Calculations on O vacancy with 2 added H atoms near the amorphous Al₂O₃/amorphous InGa₃Zn₂O₈ interface (5.2 Å deep in a-Al₂O₃, measured from interface 1) with DFT-r2SCAN (remark: one site in one model; one charge is only metastable; the same calculation in HSE06 missed its lab check) yield a thermodynamic charge-state transition energy (+2/+1) measured from the valence band top of amorphous InGa₃Zn₂O₈ of 4.72 eV and a thermodynamic charge-state transition energy (+2/0) measured from the valence band top of amorphous InGa₃Zn₂O₈ of 2.97 eV.
Calculations on a Ga vacancy near the interface of amorphous HfO₂ on amorphous InGa₃Zn₂O₈ (3.0 Å deep in a-InGa₃Zn₂O₈, measured from interface 1) with DFT-HSE06 (remark: one site in one model; the glass itself may hold the carrier; includes a wider rearrangement of the stack; this method missed its lab check) yield a thermodynamic charge-state transition energy (0/-3) measured from the valence band top of amorphous InGa₃Zn₂O₈ of 2.20 eV.